Calculated properties

When MeNHNH2 adsorbed on α-cristobalite SiO2(101) with 4.9 single silanols per nm² (coverage 0.61 per nm², intact) is calculated with r²SCAN+rVV10 (remark: this method missed its lab check), the adsorption energy (negative if bound) is -1.01 eV.
We ran rev-vdW-DF2//r²SCAN+rVV10 on SOCl₂ adsorbed on OH-terminated amorphous HfO₂ (6.7 OH nm⁻²) (adsorbed as the whole molecule, 0.84 per square nanometre) (remark: not checked against measurements; one small patch, and a learned potential made the glass; at best metastable, as a reacted form is lower in r2SCAN+rVV10) and found that its adsorption energy (negative if bound) is -0.73 eV.
When H₂O/Si(100)-(2×1)-F (one F bonded to each dimer atom) (adsorbed as the whole molecule, 0.85 per square nanometre) is calculated with RPBE-D3//r²SCAN+rVV10 (remark: not checked against measurements), the adsorption energy (negative if bound) is -0.44 eV.
We ran RPBE//rev-vdW-DF2 on cyclo[C(CHCH3)CHCHCHCH] adsorbed on Al-terminated RuAl(100) precovered with 7.4 Al per nm² (supercell area of 1.07 nm²) (remark: the same calculation in rev-vdW-DF2 missed its lab check on clean surfaces; an adsorbed state may be short-lived) and found that its adsorption energy (negative if bound) is -0.55 eV and its change in adsorption energy from the clean surface (positive if weaker) is 0.85 eV.
We ran r²SCAN+rVV10 on SiH3 adsorbed on Ru(0001), with a quarter layer of O in hcp hollows (2×2) (coverage 0.99 per nm², intact) (remark: not checked against measurements; at best metastable, as a reacted form is lower in r2SCAN+rVV10) and found that its adsorption energy (negative if bound) is -3.24 eV.
When VCp2 adsorbed on hydroxylated α-Al2O3(0001), with 15.3 bridging OH per nm² (adsorbed as the whole molecule, 0.73 per square nanometre) is calculated with HSE06-D3//r²SCAN+rVV10 (remark: not checked against measurements), the adsorption energy (negative if bound) is -0.89 eV.
We ran r²SCAN+rVV10 on AlMe2Cl adsorbed on bare β-Si3N4(0001) (coverage 0.67 per nm², intact) (remark: not checked against measurements; counts from the monomer, though the vapour can be largely dimers; the surface is metastable, as it has a lower form; at best metastable, as a reacted form is lower in r2SCAN+rVV10) and found that its adsorption energy (negative if bound) is -4.18 eV.
We ran ωB97M-V//r²SCAN+rVV10 on adsorbed NO on 4H-SiC(0001):OH with every surface Si site bearing one OH (adsorbed as the whole molecule, 1.02 per square nanometre) (remark: not checked against measurements; an idealized termination) and found that its adsorption energy (negative if bound) is -0.15 eV.
When AlEt3 adsorbed on a free monolayer of WSe2 (adsorbed as the whole molecule, 0.66 per square nanometre) is calculated with ωB97M-V//r²SCAN+rVV10 (remark: not checked against measurements; counts from the monomer, though the vapour can be largely dimers), the adsorption energy (negative if bound) is -0.90 eV.
We ran RPBE-D3//r²SCAN+rVV10 on BCl₃ adsorbed on the clean GaN(101̄0) surface (adsorbed as the whole molecule, 1.01 per square nanometre) (remark: not checked against measurements; at best metastable, as a reacted form is lower in r2SCAN+rVV10) and found that its adsorption energy (negative if bound) is -0.46 eV.
When NO adsorbed on bare Ir(111) (coverage 0.98 per nm², intact) is calculated with vdW-DF2 (remark: the same calculation in r2SCAN+rVV10 missed its lab check), the adsorption energy (negative if bound) is -1.51 eV.
We ran r²SCAN+rVV10 on dicobalt hexacarbonyl tert-butylacetylene adsorbed on bare bixbyite In2O3(111) (coverage 0.56 per nm², intact) (remark: not checked against measurements; at best metastable, as a reacted form is lower in r2SCAN+rVV10; a bond of the surface opens) and found that its adsorption energy (negative if bound) is -1.77 eV.
When BCl₃ on the (321) surface of molybdenum precovered with 23.4 boron atoms per nm² (supercell area of 1.11 nm²) is calculated with RPBE//rev-vdW-DF2 (remark: the same calculation in rev-vdW-DF2 missed its lab check on clean surfaces; the surface itself rearranges; the layer rearranges into a lower form than its reference; an adsorbed state may be short-lived; the layer has a lower arrangement that the search missed), the adsorption energy (negative if bound) is 0.22 eV and the change in adsorption energy from the clean surface (positive if weaker) is 1.52 eV.
When SiH₂I₂/hydroxylated m-ZrO₂(1̄11), bridging OH density 4.5 nm⁻² (adsorbed as the whole molecule, 0.75 per square nanometre) is calculated with r²SCAN+rVV10 (remark: not checked against measurements; at best metastable, as a reacted form is lower in r2SCAN+rVV10; a bond of the surface opens), the adsorption energy (negative if bound) is -2.02 eV.
When H₂S adsorbed on the clean β-Ga₂O₃(010) surface (adsorbed as the whole molecule, 0.73 per square nanometre) is calculated with RPA+rSE@PBEsol//r²SCAN+rVV10 (remark: the surface is metastable, as it has a lower form; at best metastable, as a reacted form is lower in r2SCAN+rVV10), the adsorption energy (negative if bound) is -0.92 eV.
We ran r²SCAN+rVV10//rev-vdW-DF2 on SiCl₂F₂ on (131)-oriented C54 TiSi₂ with a mixed Si/Ti terminating layer (crystal axes chosen so that a < b < c) (remark: the same calculation in rev-vdW-DF2 missed its lab check) and found that its adsorption energy (negative if bound) is -0.77 eV and its formation energy (against HF(g), SiH4(g), HCl(g) and H2(g)) is -5.19 eV.